Computed values

| crystal | symmetry | functional | result |
|---|---|---|---|
| L10 NiPt(201) surface | - | r²SCAN | work function 4.76 eV |
| LiHf3S6 | P-3m1, No. 164 | r2SCAN+rVV10 | plasma frequency along b 3.35 eV; plasma frequency along c 0.24 eV; highest plasma frequency of any direction 3.35 eV |
| BaVO3 | Pm-3m | r²SCAN | formation energy -2.96 eV per atom |
| HfTaN | P4/nmm | r²SCAN | density 14.69 g/cm³; energy above competing phases 48 meV/atom; cohesive energy 7.60 eV/atom; states at Fermi level 0.44 per eV per atom |
| Ti2TaCo | P4/mmm, No. 123 | r2SCAN+rVV10 | spin polarisation of the current, negative for the minority spin -16 %; root-mean-square Fermi velocity 3.52 10⁵ m/s; lowest plasma frequency of any direction 3.00 eV; resistivity times mean free path 11.0 10⁻¹⁶ Ω m²; resistivity times mean free path, along the best axis 8.9 10⁻¹⁶ Ω m²; resistivity times mean free path, along the worst axis 20.3 10⁻¹⁶ Ω m² |
| Ta3Be2(221) surface | P4/mbm, No. 127 | r²SCAN | surface energy 3.16 J/m² |
| rodolicoite (FePO4) | - | r2SCAN+U | free path beyond which half of the heat is carried at 300 K by the Boltzmann equation in r2SCAN+U 13.0 nm; share of the heat-carrying phonons' scattering that is by four-phonon collisions at 300 K by the Boltzmann equation in r2SCAN+U 45.2 % |
| Zr3Co8Cu | R3m, No. 160 | r²SCAN | bulk modulus 164 GPa |